Computed values

When a shorted Al0.86Sc0.14N thin-film capacitor (wurtzite structure, (0001) orientation) with MoN(0001) electrodes terminated by nitrogen (8 cation planes thick, ordered alloy with zigzag chains of the rarer cation, NiAs-type MoN strained to fit the film, abrupt single-domain model, at the interface that the polarization points toward) is calculated with r²SCAN+rVV10 (remark: not checked against measurements; an electrode reconstructed), the areal density of contacts from the film's Al to the electrode's N is 9.9 per nm², the shortest length of contacts from the film's Al to the electrode's N is 1.96 Å, the mean length of contacts from the film's Al to the electrode's N is 2.02 Å, the areal density of contacts from the film's Sc to the electrode's N is 4.9 per nm², the shortest length of contacts from the film's Sc to the electrode's N is 2.29 Å and the mean length of contacts from the film's Sc to the electrode's N is 2.29 Å.